First-principles data

Compound; Method; Remark; Exchange rate per path for step descent at 25 °C [s⁻¹]; Exchange rate per path for step descent at 100 °C [s⁻¹]; Exchange rate per path for step descent at 250 °C [s⁻¹]; Exchange rate per path for step descent at 400 °C [s⁻¹]
one adsorbed bismuth atom at a step with a triangular microfacet (B type) on the (111) surface of copper; transition-state theory on PBEsol with r²SCAN+rVV10's prefactor; "the same calculation in r2SCAN+rVV10 missed its lab check on barriers; the prefactor is assumed, and may be tenfold off; only a scale, as the barrier is under 3 kT"; 1.2e+11; 1.9e+11; 3e+11; 4e+11
single Sb adatom at an A step (with a square microfacet) of Ag(111); transition-state theory on r²SCAN+rVV10; "this method missed its lab check on barriers; the prefactor is assumed, and may be tenfold off; only a scale, as the barrier is under 3 kT"; 1.5e+11; 2.5e+11; 4.5e+11; 6.2e+11
one adsorbed silver atom at a step with a triangular microfacet (B type) on the (0001) surface of zirconium; transition-state theory on r²SCAN+rVV10 with PBEsol's prefactor; "this method missed its lab check on barriers; the slab's magnetism may be an artefact; the prefactor is assumed, and may be tenfold off"; 26000; 930000; 5.4e+07; 5.1e+08
one adsorbed iridium atom at a step with a triangular microfacet (B type) on the (0001) surface of rhenium; transition-state theory on RPBE with r²SCAN+rVV10's prefactor; "the same calculation in r2SCAN+rVV10 missed its lab check on barriers; the prefactor is assumed, and may be tenfold off"; 770; 63000; 9.8e+06; 1.6e+08